DFT results

bare NiAl(110), Cl atom (bonded to Al and Ni of the surface) of reacted WCl6 (split into Cl4W (on Al and Ni) and 2 × Cl (on Al and Ni)), coverage 1.08 per nm² by r2SCAN on r2SCAN+rVV10 geometries (remark: other products may be lower) → Bader atomic charge q(Cl) in the electronic ground state -0.70 e, Bader charge of Cl with the core hole (hole charge included) -0.10 e, Bader electrons gained by the adsorbate upon core-hole creation (overestimates the charge transfer) 0.54
clean surface of InGaZnO4 in the amorphous phase, Cl atom (bonded to Si, and to Ga of the surface) of intact adsorbed SiHCl3, adsorbate coverage of 0.86 per nm² by r2SCAN on r2SCAN+rVV10 geometries (remark: one small patch, and a learned potential made the glass; partly dissociated, with a bond stretched by over 18%; at best metastable, as a reacted form is lower) → Bader atomic charge q(Cl) in the electronic ground state -0.72 e, Bader charge of Cl with the core hole (hole charge included) -0.01 e, Bader electrons gained by the adsorbate upon core-hole creation (overestimates the charge transfer) 0.20
alpha-aluminum oxide, Cl–N complex (Cl(O)–N(O)), charge +2, atom: Cl with 1 N at 1.80 Å and 3 Al at 2.14 to 2.30 Å, part of the defect by DFT-r2SCAN → ground-state q_Bader(Cl) -0.43 e
bare CoSi2(111) slab whose topmost trilayer is Si–Co–Si, Cl atom (bonded to Si; one of 2 alike) of intact adsorbed SiCl2, adsorbate coverage of 0.91 per nm² by r2SCAN on r2SCAN+rVV10 geometries → Bader atomic charge q(Cl) in the electronic ground state -0.74 e, Bader charge of Cl with the core hole (hole charge included) -0.06 e, Bader electrons gained by the adsorbate upon core-hole creation (overestimates the charge transfer) 0.73
amorphous SiO2 with 4.1 OH groups/nm², Cl atom (bonded to Zr; one of 4 alike) of intact adsorbed ZrCl4, adsorbate coverage of 0.69 per nm² by r2SCAN on r2SCAN+rVV10 geometries (remark: one small patch, and a learned potential made the glass; the surface is metastable, as it has a lower form) → Bader atomic charge q(Cl) in the electronic ground state -0.66 e, Bader charge of Cl with the core hole (hole charge included) 0.06 e, Bader electrons gained by the adsorbate upon core-hole creation (overestimates the charge transfer) 0.10, highest minus lowest initial-state Cl 2p3/2 core-level shift (CLS) among like atoms 0.43 eV
gaseous silicon tetrachloride (SiCl4), Cl atom (bonded to Si; one of 4 alike), free gas-phase molecule by r2SCAN on r2SCAN+rVV10 geometries → Bader atomic charge q(Cl) in the electronic ground state -0.73 e, Bader charge of Cl with the core hole (hole charge included) 0.05 e
(2×2) phase of fcc-site O on Ir(111) at 1/4 ML coverage, Cl atom (in Cl5W; bonded to W, and to Ir of the surface; one of 2 alike) of reacted WCl6 (split into Cl5W (on Ir and O) and Cl (on Ir)), adsorbate coverage of 0.98 per nm² by r2SCAN on r2SCAN+rVV10 geometries (remark: other products may be lower) → Bader atomic charge q(Cl) in the electronic ground state -0.45 e, Bader charge of Cl with the core hole (hole charge included) 0.02 e, Bader electrons gained by the adsorbate upon core-hole creation (overestimates the charge transfer) 0.71, highest minus lowest initial-state Cl 2p3/2 core-level shift (CLS) among like atoms 0.08 eV
hydroxylated (-111) surface of monoclinic HfO2 with 2.3 terminal and 2.3 bridging OH groups per nm², Cl atom (bonded to Hf of the surface) of reacted HfCl4 (split into Cl3Hf (on Hf and O) and Cl (on Hf)), adsorbate coverage of 0.76 per nm² by r2SCAN on r2SCAN+rVV10 geometries (remark: other products may be lower) → Bader atomic charge q(Cl) in the electronic ground state -0.68 e, Bader charge of Cl with the core hole (hole charge included) 0.05 e, Bader electrons gained by the adsorbate upon core-hole creation (overestimates the charge transfer) 0.24
β-Si3N4(0001) termination carrying 6.0 NH2 + 6.0 NH per nm², Cl atom (in BClH2N; bonded to B) of the adsorbed product of the step N-BCl2* + NH3 → N-BCl(NH2)* + HCl (earlier: BCl3 binds at N-H and loses Cl as HCl), adsorbate coverage of 0.67 per nm² by r2SCAN on r2SCAN+rVV10 geometries (remark: the product may have lower forms) → Bader atomic charge q(Cl) in the electronic ground state -0.76 e, Bader charge of Cl with the core hole (hole charge included) 0.04 e, Bader electrons gained by the adsorbate upon core-hole creation (overestimates the charge transfer) 0.16
clean Ru(0001), Cl atom (in AlCl2; bonded to Al, and to Ru of the surface) of reacted AlCl3 (split into AlCl2 (on Ru) and Cl (on Ru)), adsorbate coverage of 0.99 per nm² by r2SCAN on r2SCAN+rVV10 geometries (remark: other products may be lower) → Bader atomic charge q(Cl) in the electronic ground state -0.70 e, Bader charge of Cl with the core hole (hole charge included) -0.09 e, Bader electrons gained by the adsorbate upon core-hole creation (overestimates the charge transfer) 0.59
bare Mo(110), Cl atom (in BCl2; bonded to B, and to 2 Mo of the surface) of the adsorbed product of the step BCl3 → BCl2* + Cl*, coverage 0.89 per nm² by r2SCAN on r2SCAN+rVV10 geometries (remark: the product may have lower forms) → Bader atomic charge q(Cl) in the electronic ground state -0.69 e, Bader charge of Cl with the core hole (hole charge included) -0.14 e, Bader electrons gained by the adsorbate upon core-hole creation (overestimates the charge transfer) 0.67
bare Rh(111), Cl atom (in ClIn; bonded to In) of reacted InCl3 (split into ClIn (on Rh) and 2 × Cl (on Rh)), coverage 1.01 per nm² by r2SCAN on r2SCAN+rVV10 geometries (remark: other products may be lower; a charge-transfer final state, so the main line may lie higher) → Bader charge of Cl with the core hole (hole charge included) 0.04 e, Bader electrons gained by the adsorbate upon core-hole creation (overestimates the charge transfer) 0.83
clean W(110), Cl atom (bonded to 3 W of the surface; one of 2 alike) of reacted TiCl4 (split into Cl2Ti (on W) and 2 × Cl (on W)), adsorbate coverage of 0.88 per nm² by r2SCAN on r2SCAN+rVV10 geometries (remark: other products may be lower) → Bader atomic charge q(Cl) in the electronic ground state -0.66 e, Bader charge of Cl with the core hole (hole charge included) -0.14 e, Bader electrons gained by the adsorbate upon core-hole creation (overestimates the charge transfer) 0.55
gaseous trichlorosilane (SiHCl3), Cl atom (bonded to Si; one of 3 alike), isolated molecule by r2SCAN on r2SCAN+rVV10 geometries → Bader atomic charge q(Cl) in the electronic ground state -0.74 e, Bader charge of Cl with the core hole (hole charge included) 0.05 e
silicon (100) surface in the 2×1 reconstruction with one chlorine atom bonded to each dimer atom, surface Cl atom (bonded to Si; level with the adsorbate-free surface's top heavy atom; one of 2 alike) beside reacted GaEt3 (split into C4H10ClGa (with Cl from the slab, with no bond to the surface) and C2H5 (on Si)), adsorbate coverage of 0.85 per nm² by r2SCAN on r2SCAN+rVV10 geometries (remark: other products may be lower) → Bader atomic charge q(Cl) in the electronic ground state -0.74 e, Bader charge of Cl with the core hole (hole charge included) -0.02 e, highest minus lowest initial-state Cl 2p3/2 core-level shift (CLS) among like atoms 0.06 eV
clean (110) surface of RuAl, Cl atom (bonded to Al) of intact adsorbed AlCl3, adsorbate coverage of 1.00 per nm² by r2SCAN on r2SCAN+rVV10 geometries (remark: at best metastable, as a reacted form is lower) → Bader atomic charge q(Cl) in the electronic ground state -0.79 e, Bader charge of Cl with the core hole (hole charge included) -0.07 e, Bader electrons gained by the adsorbate upon core-hole creation (overestimates the charge transfer) 0.62